* organosilica glass (SiCOH) with Si:CH3 = 3:2 (model composition Si$_{27}$C$_{18}$O$_{45}$H$_{54}$), one Kr atom, in the limiting constriction of one cell, whose centre lies 1.54 Å from the nearest atom of the undistorted network, shortest contact 2.74 Å for Kr···H: r2SCAN on r2SCAN+rVV10 geometries (remark: not checked against measurements; the glass is a bond-switching model) barrier to permeation (highest point of the easiest path through the glass, relative to the free gas) 0.96 eV, barrier to diffusion (highest point of the easiest path through the glass, relative to the lowest site) 0.88 eV
* Si$_{30}$C$_{10}$O$_{55}$H$_{30}$ supercell representing OSG (SiCOH) with 1 terminal methyl per 3 Si, one CO molecule: r2SCAN on r2SCAN+rVV10 geometries (remark: not checked against measurements; the glass is a bond-switching model; in some cells the gas only turns or shifts at the saddle, or the top is approximate, as no saddle converged, or a lower path may be missing) barrier to permeation (highest point of the easiest path through the glass, relative to the free gas, median over 5 cells) 0.61 eV
* HfSiO$_4$ glass, one N2 molecule, at one supercell's bottleneck, ringed by 2 Hf, 6 Si and 8 O atoms and centred 1.5 Å from the nearest atom of the empty host, with a closest N–O contact of 2.46 Å: rev-vdW-DF2 on r2SCAN+rVV10 geometries (remark: not checked against measurements; a learned potential made the glass; bonds of the glass change) barrier to permeation (highest point of the easiest path through the glass, relative to the free gas) 1.16 eV, barrier to diffusion (highest point of the easiest path through the glass, relative to the lowest site) 1.44 eV
* hydrogenated a-SiCN containing 39 atom % H (Si$_{36}$N$_{22}$C$_{28}$H$_{54}$ supercell), one NO molecule: r2SCAN+rVV10 (remark: not checked against measurements; the glass is a bond-switching model; the search can miss sites where the gas takes an electron or reacts; in some cells the barrier is only a lower bound for its path, or the top is approximate, as no saddle converged) barrier to permeation (highest point of the easiest path through the glass, relative to the free gas, median over 5 cells) 0.16 eV, barrier to permeation with zero-point energy (highest point of the easiest path through the glass, relative to the free gas, median over 5 cells) 0.20 eV, barrier to diffusion (highest point of the easiest path through the glass, relative to the lowest site, median over 5 cells) 0.46 eV, barrier to diffusion with zero-point energy (highest point of the easiest path through the glass, relative to the lowest site, median over 5 cells) 0.47 eV
* SiO$_2$ glass, one CO2 molecule, at the bottleneck of one simulation cell, within a ring of 8 Si and 8 O, centered 2.31 Å from the nearest atom of the unperturbed glass, shortest contact C···O 2.62 Å: r2SCAN on r2SCAN+rVV10 geometries (remark: not checked against measurements; a learned potential made the glass) barrier to permeation (highest point of the easiest path through the glass, relative to the free gas) 1.06 eV, barrier to diffusion (highest point of the easiest path through the glass, relative to the lowest site) 1.18 eV
* AlN glass, one Ne atom, at the bottleneck of one simulation cell, within a ring of 5 Al and 5 N, centered 1.32 Å from the nearest atom of the unperturbed glass, shortest contact Ne···N 2.22 Å: r2SCAN+rVV10 (remark: not checked against measurements; a learned potential made the glass; bonds of the glass change) barrier to permeation (highest point of the easiest path through the glass, relative to the free gas) 3.70 eV, barrier to diffusion (highest point of the easiest path through the glass, relative to the lowest site) 2.67 eV, zero-point correction to the barrier to permeation 0.04 eV
* H-containing amorphous SiOCN (11 at.% H, simulated as Si$_{40}$O$_{40}$N$_{18}$C$_{10}$H$_{14}$), one CO molecule, at one cell's bottleneck, in a ring of 8 Si, 1 C, 2 N and 5 O atoms, centred 2.18 Å from the nearest atom of the undisturbed glass, closest contact C to H 2.36 Å: PBE0-D3(BJ) on r2SCAN+rVV10 geometries (remark: not checked against measurements; the glass is a bond-switching model; for the intact gas, which may also react with the glass) barrier to permeation (highest point of the easiest path through the glass, relative to the free gas) 0.23 eV, barrier to diffusion (highest point of the easiest path through the glass, relative to the lowest site) 0.54 eV
* ZrO$_2$ glass, one Ar atom, at the bottleneck of one simulation cell, within a ring of 5 Zr and 5 O, centered 1.39 Å from the nearest atom of the unperturbed glass, shortest contact Ar···O 2.55 Å: r2SCAN on r2SCAN+rVV10 geometries (remark: not checked against measurements; a learned potential made the glass; bonds of the glass change; a lower path may be missing) barrier to permeation (highest point of the easiest path through the glass, relative to the free gas) 5.83 eV, barrier to diffusion (highest point of the easiest path through the glass, relative to the lowest site) 3.64 eV
* borophosphosilicate glass with three B and two P to 14 Si (modelled as Si28B6P4O75), one Ne atom, at one cell's bottleneck, in a ring of 4 Si, 1 B, 2 P and 7 O atoms, centred 2.02 Å from the nearest atom of the undisturbed glass, closest contact Ne to O 2.41 Å: PBE0-D3(BJ) on r2SCAN+rVV10 geometries (remark: not checked against measurements; the glass is a bond-switching model; the top is approximate, as no saddle converged) barrier to permeation (highest point of the easiest path through the glass, relative to the free gas) 0.67 eV, barrier to diffusion (highest point of the easiest path through the glass, relative to the lowest site) 0.75 eV
* organosilicate glass (SiCOH) with CH2 as a quarter of its bridges (modelled as Si32C16O48H32), one Cl2 molecule, at one cell's bottleneck, in a ring of 8 Si, 1 C and 7 O atoms, centred 1.45 Å from the nearest atom of the undisturbed glass, closest contact Cl to H 2.40 Å: r2SCAN on r2SCAN+rVV10 geometries (remark: not checked against measurements; the glass is a bond-switching model; for the intact gas, which may also react with the glass) barrier to permeation (highest point of the easiest path through the glass, relative to the free gas) 1.17 eV, barrier to diffusion (highest point of the easiest path through the glass, relative to the lowest site) 1.37 eV
* a-SiC:H with 42 at.% H (modeled as Si$_{40}$C$_{44}$H$_{60}$), one NO molecule: rev-vdW-DF2 on r2SCAN+rVV10 geometries (remark: not checked against measurements; the glass is a bond-switching model; the search can miss sites where the gas takes an electron or reacts; for the intact gas, which may also react with the glass; in some cells the gas is partly an ion, which semilocal DFT favours, or the barrier is only a lower bound for its path, or a lower path may be missing, or what the saddle joins is unconfirmed, or the top is approximate, as no saddle converged) barrier to permeation (highest point of the easiest path through the glass, relative to the free gas, median over 5 cells) 1.24 eV, barrier to diffusion (highest point of the easiest path through the glass, relative to the lowest site, median over 5 cells) 1.47 eV
* silicon oxycarbide (amorphous, 9 at% C, 0 at% H, model formula Si$_{42}$C$_{10}$O$_{64}$), one Xe atom: PBE0-D3(BJ) on r2SCAN+rVV10 geometries (remark: not checked against measurements; the glass is a bond-switching model; in some cells the top is approximate, as no saddle converged) barrier to permeation (highest point of the easiest path through the glass, relative to the free gas, median over 5 cells) 1.89 eV, barrier to diffusion (highest point of the easiest path through the glass, relative to the lowest site, median over 5 cells) 2.36 eV
* Si$_4$O$_5$N$_2$ glass, one He atom, at one supercell's bottleneck, ringed by 7 Si, 1 N and 6 O atoms and centred 1.94 Å from the nearest atom of the empty host, with a closest He–O contact of 2.20 Å: PBE0-D3(BJ) on r2SCAN+rVV10 geometries (remark: not checked against measurements; a learned potential made the glass) barrier to permeation (highest point of the easiest path through the glass, relative to the free gas) 0.57 eV, barrier to diffusion (highest point of the easiest path through the glass, relative to the lowest site) 0.61 eV
* phosphosilicate glass with one P to eight Si (modelled as Si32P4O74), one Ar atom, at one cell's bottleneck, in a ring of 9 Si and 9 O atoms, centred 1.56 Å from the nearest atom of the undisturbed glass, closest contact Ar to O 2.63 Å: rev-vdW-DF2 on r2SCAN+rVV10 geometries (remark: not checked against measurements; the glass is a bond-switching model) barrier to permeation (highest point of the easiest path through the glass, relative to the free gas) 1.62 eV, barrier to diffusion (highest point of the easiest path through the glass, relative to the lowest site) 1.89 eV
* Si$_{22}$C$_{22}$O$_{33}$H$_{66}$ supercell representing low-k OSG (SiCOH) with one terminal methyl per Si, one H2O molecule, at the migration bottleneck of one glass model, centred 1.9 Å from the nearest atom before gas insertion, tightest contact 1.97 Å from guest H to host H: r2SCAN on r2SCAN+rVV10 geometries (remark: not checked against measurements; the glass is a bond-switching model; a lower path may be missing) barrier to permeation (highest point of the easiest path through the glass, relative to the free gas) -0.08 eV, barrier to diffusion (highest point of the easiest path through the glass, relative to the lowest site) 0.34 eV
* fluorinated silica glass (SiOF) at 7 at.% F (simulated as Si$_{36}$F$_8$O$_{68}$), one N2 molecule, at the bottleneck of one simulation cell, within a ring of 11 Si and 11 O, centered 2.09 Å from the nearest atom of the unperturbed glass, shortest contact N···O 2.66 Å: r2SCAN+rVV10 (remark: not checked against measurements; the glass is a bond-switching model) barrier to permeation (highest point of the easiest path through the glass, relative to the free gas) 0.52 eV, barrier to diffusion (highest point of the easiest path through the glass, relative to the lowest site) 0.78 eV, zero-point correction to the barrier to permeation 0.04 eV
* hydrogenated amorphous carbon (a-C:H) with 36% H (modelled as C96H54), one CH4 molecule, at one cell's bottleneck, centred 1.65 Å from the nearest atom of the undisturbed glass, closest contact H to H 1.74 Å: rev-vdW-DF2 on r2SCAN+rVV10 geometries (remark: not checked against measurements; the glass is a bond-switching model) barrier to permeation (highest point of the easiest path through the glass, relative to the free gas) 2.20 eV, barrier to diffusion (highest point of the easiest path through the glass, relative to the lowest site) 2.63 eV
* a-Si:H with C_H = 10 at.% (simulation cell: H$_{12}$Si$_{108}$), one NH3 molecule, at the migration bottleneck of one glass model, centred 1.72 Å from the nearest atom before gas insertion, tightest contact 1.70 Å from guest H to host H: PBE0-D3(BJ) on r2SCAN+rVV10 geometries (remark: not checked against measurements; a learned potential made the glass; for the intact gas, which may also react with the glass; what the saddle joins is unconfirmed; a lower path may be missing; the top is approximate, as no saddle converged) barrier to permeation (highest point of the easiest path through the glass, relative to the free gas) 1.33 eV, barrier to diffusion (highest point of the easiest path through the glass, relative to the lowest site) 1.58 eV
* amorphous sp²-bonded BN, one He atom: rev-vdW-DF2 on r2SCAN+rVV10 geometries (remark: not checked against measurements; the glass is a bond-switching model) barrier to permeation (highest point of the easiest path through the glass, relative to the free gas, median over 5 cells) 0.92 eV, barrier to diffusion (highest point of the easiest path through the glass, relative to the lowest site, median over 5 cells) 0.99 eV
* Al$_2$SiO$_5$ glass, one H2 molecule: rev-vdW-DF2 on r2SCAN+rVV10 geometries (remark: not checked against measurements; a learned potential made the glass) barrier to permeation (highest point of the easiest path through the glass, relative to the free gas, median over 5 cells) 1.26 eV
* amorphous SiBCN with 8% H (modelled as Si28B24N54C8H10), one Ar atom, at one cell's bottleneck, in a ring of 4 Si, 4 B, 2 C and 6 N atoms, centred 1.71 Å from the nearest atom of the undisturbed glass, closest contact Ar to H 2.22 Å: r2SCAN on r2SCAN+rVV10 geometries (remark: not checked against measurements; the glass is a bond-switching model) barrier to permeation (highest point of the easiest path through the glass, relative to the free gas) 1.67 eV, barrier to diffusion (highest point of the easiest path through the glass, relative to the lowest site) 1.75 eV
* amorphous SiO2 with one OH group to six Si (modelled as Si36O75H6), one HF molecule, at one cell's bottleneck, in a ring of 9 Si and 9 O atoms, centred 2.14 Å from the nearest atom of the undisturbed glass, closest contact H to O 1.54 Å: r2SCAN on r2SCAN+rVV10 geometries (remark: not checked against measurements; the glass is a bond-switching model) barrier to permeation (highest point of the easiest path through the glass, relative to the free gas) 0.41 eV, barrier to diffusion (highest point of the easiest path through the glass, relative to the lowest site) 0.84 eV
* Si$_2$N$_2$O glass, one H2O molecule, at one supercell's bottleneck, ringed by 7 Si, 5 N and 2 O atoms and centred 1.79 Å from the nearest atom of the empty host, with a closest H–O contact of 1.42 Å: r2SCAN+rVV10 (remark: not checked against measurements; a learned potential made the glass; for the intact gas, which may also react with the glass) barrier to permeation (highest point of the easiest path through the glass, relative to the free gas) 2.69 eV, barrier to diffusion (highest point of the easiest path through the glass, relative to the lowest site) 3.39 eV, zero-point correction to the barrier to permeation 0.14 eV
* a-SiN:H ([H] = 20 at.%, cell composition Si$_{44}$N$_{62}$H$_{26}$), one H2 molecule, at the bottleneck of one simulation cell, within a ring of 8 Si and 8 N, centered 1.86 Å from the nearest atom of the unperturbed glass, shortest contact H···N 1.91 Å: rev-vdW-DF2 on r2SCAN+rVV10 geometries (remark: not checked against measurements; the glass is a bond-switching model) barrier to permeation (highest point of the easiest path through the glass, relative to the free gas) 0.94 eV, barrier to diffusion (highest point of the easiest path through the glass, relative to the lowest site) 0.90 eV